Calculated properties

zinc blende ZnO doped with Sc on 8.33% of cation sites, charge-compensated by cation vacancies on 4.17% of cation sites, zero stress, one Zn42Sc4O48 special quasirandom structure (SQS) by r2SCAN+rVV10 (remark: not checked against measurements) -> energy difference from the wurtzite phase, E − E_wurtzite 12.5 meV per formula unit
sphalerite-structure GaN:(Mg,W) with 12.5 at.% Mg and 4.17 at.% W relative to all cations, zero stress, one Ga40Mg6W2N48 special quasirandom structure (SQS) by DFT-PBEsol (remark: not checked against measurements) -> energy difference from the wurtzite phase, E − E_wurtzite 14.8 meV per formula unit
rock salt ZnO with Se on 4.17% of the anion sites, variable-cell relaxation to zero stress, Zn48O46Se2 supercell by DFT-PBEsol (remark: the same calculation in r2SCAN+rVV10 missed its lab check) -> energy difference from the wurtzite phase, E − E_wurtzite 273.4 meV per formula unit
Al0.67Sc0.33N:Ca,Si (8.33 and 8.33 cat%, respectively), layered hexagonal structure with the layers fixed flat, zero stress, one Al24Sc16Si4Ca4N48 special quasirandom structure (SQS) by DFT (LDA) (remark: not checked against measurements) -> energy difference from the wurtzite phase, E − E_wurtzite 67.7 meV per formula unit
rock-salt AlN co-doped with 12.5 at.% In and 12.5 at.% Gd (cation basis), zero stress, one Al36In6Gd6N48 special quasirandom structure (SQS) by HSE06 on r2SCAN+rVV10 geometries (remark: the same calculation in r2SCAN+rVV10 missed its lab check) -> energy difference from the wurtzite phase, E − E_wurtzite 456.5 meV per formula unit
zinc blende AlN with Mg on 16.7% of the cation sites and Sn on 16.7% of the cation sites, stress-free, one quasi-random Al32Mg8Sn8N48 cell by DFT-PBEsol (remark: not checked against measurements) -> energy difference from the wurtzite phase, E − E_wurtzite 14.5 meV per formula unit
layered hexagonal (held flat) Al0.75Sc0.25N with Ca on 2.08% of the cation sites and Si on 2.08% of the cation sites, stress-free, one quasi-random Al34Sc12SiCaN48 cell by r2SCAN+rVV10 (remark: not checked against measurements) -> energy difference from the wurtzite phase, E − E_wurtzite 124.9 meV per formula unit
sphalerite-structure AlN:(B,Lu) with 16.7 at.% B and 16.7 at.% Lu relative to all cations, zero stress, one Al32B8Lu8N48 special quasirandom structure (SQS) by r2SCAN+rVV10 (remark: not checked against measurements) -> energy difference from the wurtzite phase, E − E_wurtzite 58.4 meV per formula unit
sphalerite-structure Al0.67Sc0.33N:(Mg,Ti) with 4.17 at.% Mg and 4.17 at.% Ti relative to all cations, zero stress, one Al28Sc16Ti2Mg2N48 special quasirandom structure (SQS) by r2SCAN+rVV10 (remark: not checked against measurements) -> energy difference from the wurtzite phase, E − E_wurtzite 115.3 meV per formula unit
sphalerite-type AlN with 4.17% Si occupancy of the cation sites and 4.17% C occupancy of the anion sites, zero stress, one Al46Si2C2N46 special quasirandom structure (SQS) by r2SCAN+rVV10 (remark: not checked against measurements) -> energy difference from the wurtzite phase, E − E_wurtzite 46.8 meV per formula unit
rock salt AlN with C on 2.08% of the anion sites and O on 2.08% of the anion sites, variable-cell relaxation to zero stress, Al48CN46O supercell by DFT (LDA) (remark: the same calculation in r2SCAN+rVV10 missed its lab check) -> energy difference from the wurtzite phase, E − E_wurtzite 189.7 meV per formula unit
GaN:Be,Ge (12.5 and 12.5 cat%, respectively), layered hexagonal structure with the layers fixed flat, zero stress, one Ga36Be6Ge6N48 special quasirandom structure (SQS) by DFT (LDA) (remark: not checked against measurements) -> energy difference from the wurtzite phase, E − E_wurtzite 452.2 meV per formula unit
layered hexagonal (held flat) AlN with Y on 16.7% of the cation sites, with the dopants filling whole columns along c, stress-free, Al40Y8N48 cell by DFT-PBEsol (remark: not checked against measurements) -> energy difference from the wurtzite phase, E − E_wurtzite 252.4 meV per formula unit
layered hexagonal (held flat) Al0.67Sc0.33N with Ca on 4.17% of the cation sites and Ti on 4.17% of the cation sites, stress-free, one quasi-random Al28Sc16Ti2Ca2N48 cell by DFT-r2SCAN (remark: not checked against measurements) -> energy difference from the wurtzite phase, E − E_wurtzite 65.4 meV per formula unit
rock-salt GaN co-doped with 12.5 at.% Li and 12.5 at.% P (cation basis), zero stress, one Ga36Li6P6N48 special quasirandom structure (SQS) by DFT-PBEsol (remark: the same calculation in r2SCAN+rVV10 missed its lab check) -> energy difference from the wurtzite phase, E − E_wurtzite 544.4 meV per formula unit
rock salt AlN with P on 2.08% of the anion sites, variable-cell relaxation to zero stress, Al48PN47 supercell by DFT-r2SCAN (remark: the same calculation in r2SCAN+rVV10 missed its lab check) -> energy difference from the wurtzite phase, E − E_wurtzite 391.1 meV per formula unit
layered hexagonal GaN alloyed with Cr (25% of the cation sublattice), flat layers imposed, zero stress, one Ga36Cr12N48 special quasirandom structure (SQS) by DFT (LDA) (remark: not checked against measurements; a structure has almost no gap, so the k-mesh may be too coarse; an electronic state is unsure) -> energy difference from the wurtzite phase, E − E_wurtzite 301.3 meV per formula unit
sphalerite-structure GaN:(Zn,W) with 12.5 at.% Zn and 4.17 at.% W relative to all cations, zero stress, one Ga40Zn6W2N48 special quasirandom structure (SQS) by HSE06 on r2SCAN+rVV10 geometries (remark: not checked against measurements) -> energy difference from the wurtzite phase, E − E_wurtzite 9.9 meV per formula unit
layered hexagonal (held flat) Zn0.67Mg0.33O with S on 4.17% of the anion sites, stress-free, one quasi-random Zn32Mg16O46S2 cell by DFT-r2SCAN (remark: not checked against measurements) -> energy difference from the wurtzite phase, E − E_wurtzite 78.9 meV per formula unit
layered hexagonal BeO alloyed with Zn (16.7% of the cation sublattice), flat layers imposed, zero stress, one Be40Zn8O48 special quasirandom structure (SQS) by HSE06 on r2SCAN+rVV10 geometries (remark: not checked against measurements) -> energy difference from the wurtzite phase, E − E_wurtzite 235.3 meV per formula unit
rock salt Al0.67Sc0.33N with Zn on 8.33% of the cation sites and Hf on 8.33% of the cation sites, stress-free, one quasi-random Al24Sc16Hf4Zn4N48 cell by DFT-r2SCAN (remark: the same calculation in r2SCAN+rVV10 missed its lab check) -> energy difference from the wurtzite phase, E − E_wurtzite 97.3 meV per formula unit
sphalerite-structure GaN:(Sr,Hf) with 8.33 at.% Sr and 8.33 at.% Hf relative to all cations, zero stress, one Ga40Sr4Hf4N48 special quasirandom structure (SQS) by DFT (LDA) (remark: not checked against measurements) -> energy difference from the wurtzite phase, E − E_wurtzite 24.9 meV per formula unit
rock salt GaN with Zn on 25% of the cation sites and Mo on 8.33% of the cation sites, stress-free, one quasi-random Ga32Zn12Mo4N48 cell by r2SCAN+rVV10 (remark: this method missed its lab check; an electronic state is unsure; a structure has almost no gap, so the k-mesh may be too coarse) -> energy difference from the wurtzite phase, E − E_wurtzite 618.7 meV per formula unit
rock salt GaN with Mg on 16.7% of the cation sites and Ge on 16.7% of the cation sites, stress-free, one quasi-random Ga32Mg8Ge8N48 cell by DFT (LDA) (remark: the same calculation in r2SCAN+rVV10 missed its lab check) -> energy difference from the wurtzite phase, E − E_wurtzite 622.1 meV per formula unit